Calculations on a-HfAlBaOxNy (Hf:Al:Ba = 55:26:19, O:N = 74:26) with r2SCAN+rVV10 (remark: a learned potential made the glass) yield a density of 7.198 g/cm³, a Young's modulus of 110 GPa, a mean coordination of the cations of 5.68, a mean bond length of 2.238 Å and a formation energy of -2.96 eV/atom.
With a learned potential, we obtain for a-SiScOxNy (Si:Sc = 89:11, O:N = 70:30) a density of 2.650 g/cm³, a number density of 76.72 atoms/nm³ and a mean coordination of the cations of 4.129.
Calculations on a-Hf0.8Ba0.2O1.8 with DFT (r2SCAN) (remark: a learned potential made the glass) yield a static dielectric constant of 17.1.
With hybrid DFT (HSE06), we obtain for amorphous Si53Mg47 oxide (remark: a learned potential made the glass) a computed gap with tail states of 5.42 eV.
Calculations on a-Al0.46Ca0.25B0.19Si0.1O1.425 with DFT (r2SCAN) (remark: a learned potential made the glass) yield a static dielectric constant of 8.77.
With r2SCAN with HSE06's shift, we obtain for a-Al0.92Y0.08O1.5 (remark: a learned potential made the glass) a computed Tauc gap of 5.78 eV and a refractive index at 633 nm of 1.695.
With r2SCAN+rVV10, we obtain for a-Ag0.22Sb0.06Se0.72 (remark: a learned potential made the glass) a density of 5.656 g/cm³, a Young's modulus of 24.0 GPa, a mean coordination of 3.34, a mean bond length of 2.615 Å and a formation energy of 0.0152 eV/atom.
Calculations on a-Ge0.1Si0.22Sb0.1Te0.58 with r2SCAN with HSE06's shift (remark: a learned potential made the glass) yield a refractive index at 1550 nm of 3.598.
Calculations on a-Hf0.91Mg0.09O1.91 with r2SCAN with HSE06's shift (remark: a learned potential made the glass) yield a computed Tauc gap of 5.54 eV and a refractive index at 633 nm of 2.063.
Calculations on a-Ge0.1As0.18Sb0.31S0.41 with r2SCAN with HSE06's shift (remark: a learned potential made the glass) yield a refractive index at 1550 nm of 3.454.
With DFT (r2SCAN), we obtain for Co0.61Ni0.29Ta0.1 metallic glass (remark: a learned potential made the glass) a density of 10.22 g/cm³, a mean coordination of 12.4, a mean bond length of 2.541 Å and a formation energy of 0.0595 eV/atom.
With r2SCAN+rVV10, we obtain for a-As0.17Te0.45S0.38 (remark: a learned potential made the glass) a density of 4.457 g/cm³, a Young's modulus of 17.3 GPa, a mean coordination of 2.22 and a formation energy of 0.0590 eV/atom.
Calculations on amorphous Hf83Sr17 oxide with r2SCAN with HSE06's shift (remark: a learned potential made the glass) yield a computed Tauc gap of 5.43 eV and a refractive index at 633 nm of 2.033.
With DFT (r2SCAN), we obtain for a-Si0.62Al0.38O1.81 (remark: a learned potential made the glass) a static dielectric constant of 4.98.
Calculations on a-Zr0.55Hf0.4Al0.05O1.975 with r2SCAN+rVV10 (remark: a learned potential made the glass) yield a density of 7.035 g/cm³, a Young's modulus of 150 GPa, a mean coordination of the cations of 6.42, a mean bond length of 2.114 Å and a formation energy of -3.67 eV/atom.
Calculations on a-Al0.68Lu0.32O1.5 with DFT (r2SCAN) (remark: a learned potential made the glass) yield a static dielectric constant of 11.0.
With r2SCAN with HSE06's shift, we obtain for a-Bi0.53Ta0.38Ti0.09O1.925 (remark: a learned potential made the glass) a computed Tauc gap of 3.86 eV and a refractive index at 633 nm of 2.302.
Calculations on a-AlBOxNy (Al:B = 75:25, O:N = 84:16) with DFT (r2SCAN) (remark: a learned potential made the glass) yield a static dielectric constant of 7.77.
With DFT (r2SCAN), we obtain for a-Sb0.19Se0.38S0.43 (remark: a learned potential made the glass) a static dielectric constant of 13.2.
Calculations on amorphous Ta56Al34Hf10 oxide with r2SCAN with HSE06's shift (remark: a learned potential made the glass) yield a computed Tauc gap of 4.80 eV and a refractive index at 633 nm of 1.978.
Calculations on a-SiScAlTiOxNy (Si:Sc:Al:Ti = 36:28:26:10, O:N = 75:25) with DFT (r2SCAN) (remark: a learned potential made the glass) yield a formation energy of -2.701 eV/atom.
Calculations on amorphous As27Ge22Te36Se15 with r2SCAN+rVV10 (remark: a learned potential made the glass) yield a density of 5.031 g/cm³, a Young's modulus of 22.2 GPa, a mean coordination of 2.72, a mean bond length of 2.553 Å and a formation energy of 0.0227 eV/atom.
Calculations on a-Ge0.15Te0.29Se0.16S0.4 with r2SCAN+rVV10 (remark: a learned potential made the glass) yield a density of 4.027 g/cm³, a Young's modulus of 16.6 GPa, a mean coordination of 2.36, a mean bond length of 2.394 Å and a formation energy of -0.0604 eV/atom.
With r2SCAN with HSE06's shift, we obtain for a-Sb0.5S0.5 (remark: a learned potential made the glass) a refractive index at 1550 nm of 3.255.